Task: estimate the PBE result for Si3GeC2O2S2 in P1, #1.
Answer: energy of mixing from Ge2COS and Si2COS in the Cc structure 5.250 meV/atom